Calculated properties

With hybrid DFT (HSE06), we obtain for the complex formed by substitutional gold and substitutional indium in diamond cubic silicon (charge state -1, total spin 1/2, point group approx. Cs) a total gold spin population of 0.17 electrons, a total indium spin population of 0.01 electrons and a total silicon spin population of 0.82 electrons.

Calculations on a gold substitutional on silicon in 4H-silicon carbide (4H host, h site of the Si sublattice, 0 charge state, spin-3/2, near-C3v symmetry) with DD-PBE0 on HSE06 geometries yield a total gold spin population of 0.61 electrons, a total carbon spin population of 2.10 electrons and a total silicon spin population of 0.28 electrons.